a-InGaZnO4, In atom (with a share of the trapped electrons; neighbours O at 2.18, 2.27, 2.35 and 2.41 Å; nearest metal Zn at 2.74 Å; 1.62 Å from the defect) at an O vacancy (charge 0; the missing O was bonded to 1 In and 3 Zn; nearest metals In at 1.6 Å, Zn at 1.8 Å, Zn at 2.2 Å, Zn at 2.6 Å and In at 3.2 Å) by r2SCAN (remark: a learned potential made the glass) => excess s-electron population in the atomic sphere over that of the same atom in the absence of the defect 0.19
α-cristobalite SiO2(101) with 4.9 single silanols per nm², reaction O-Hf(C5H5)(NMe2)2* + iPrOH → O-Hf(C5H5)(NMe2)(OiPr)* + HNMe2 (co-reactant's ligand exchange; following O-H* + HfCp(NMe2)3 → O-Hf(C5H5)(NMe2)2* + HNMe2; the grafted Hf is bonded to one O of the surface), 1.63 nm² cell by r2SCAN+rVV10 (remark: not checked against measurements; other bonds change too) => energy of reaction between isolated reactants and isolated products -0.78 eV, reaction energy from separated reactants to adsorbed products, before desorption -1.23 eV, desorption energy of the gaseous product 0.45 eV